Simulation summary

r2SCAN with HSE06 band edges run on UTm₆O₁₂ (R3̄, #148), interstitial O, in the growth that favours it most finished: formation energy with Fermi level in mid gap = 1.85 eV
DFT-r2SCAN run on Ga₅Ba₆N (R3̄c, #167), (0001) surface plane, outermost layer half a layer of N, subsurface Ga finished: outer atoms move out from slab middle (N) = -1.01 Å
DFT-r2SCAN run on PdLi₂ (P6/mmm, #191), neutral Pd monovacancy, Pd-rich (remark: Another defect let the crystal relax to a form that is 4 meV per atom lower, so the crystal may be unstable, though in a metal so small a gain may come from the sampling of k-points) finished: unrelaxed formation energy = 1.88 eV, change of net moment = 0.0 μB
DFT-HSE06 run on CuAu-I ordered In₀.₅Ga₀.₅As, H–Si complex (Hᵢ–Si_In), an ordered alloy finished: net spin moment (charge +2) = 0 μB, net spin moment (charge 0) = 0 μB
r2SCAN with HSE06 band edges run on TiPdO₄ (I4₁md, #109), Cl substituting for O, site 8b at 0 0.31 0.99, in equilibrium with the phases into which the crystal would decompose (remark: further charges may be stable) finished: formation energy with Fermi level at valence band top (charge +1) = 1.56 eV
r2SCAN with HSE06 band edges run on As2O5 (P41212), Si on As's site, site 4a at 0.72 0.72 0 (remark: further charges may be stable) finished: transition level above valence band (0/-1) = 1.28 eV, transition level below conduction band (0/-1) = 2.41 eV
DD-RSH-CAM run on ordered AgGa₀.₅Al₀.₅O₂ (P3̄m1, #164), N substituting for O, site 2d at 1/3 2/3 0.08 (remark: further charges may be stable) finished: transition level above valence band (+1/0) = 0.23 eV, transition level below conduction band (+1/0) = 2.85 eV, transition level above valence band (0/-1) = 1.19 eV, transition level below conduction band (0/-1) = 1.89 eV
DFT-HSE06 run on K3Zn2F7 (I4/mmm), O on F's site, site 8g at 0 0.5 0.09 finished: transition level above valence band (+1/0) = 0.26 eV, transition level below conduction band (+1/0) = 6.37 eV, transition level above valence band (0/-1) = 3.07 eV, transition level below conduction band (0/-1) = 3.56 eV
DFT-r2SCAN run on β-B₂O₃ (Cmc2₁, #36), (100) surface plane, outermost layer O, subsurface B finished: surface energy = 0.8 J/m² [experimental value: B2O3 (phase not stated): mean surface energy 0.096 J/m² (solid)]
r2SCAN+rVV10 with HSE06 band edges run on AlGa₂Sb₃ (I4̄m2, #119), interstitial Sb, in the growth that favours it most finished: formation energy with Fermi level at valence band top (charge +1) = 3.26 eV, formation energy with Fermi level at valence band top (charge 0) = 3.27 eV, formation energy with Fermi level at valence band top (charge -1) = 4.04 eV, formation energy with Fermi level at valence band top (charge -2) = 5.34 eV, formation energy with Fermi level at valence band top (charge -3) = 6.58 eV
DFT-HSE06 run on periclase (MgO), interstitial Fe atom (remark: further charges may be stable) finished: zero phonon line (hole capture at charge +1) = 3.45 eV, relaxation energy (hole capture at charge +1) = 1.53 eV, mean phonon energy (hole capture at charge +1) = 62 meV, lower bound on the Huang Rhys factor (hole capture at charge +1) = 24.5, classical barrier to nonradiative capture (hole capture at charge +1) = 0.61 eV, emission peak if radiative (hole capture at charge +1) = 1.92 eV
DFT-r2SCAN run on 21R-SiC (R3m), (10-11) surface, ending in Si over C, Si, C and Si finished: work function = 4.8 eV [experimental value: SiC (4H, P63mc): work function 4.5 eV]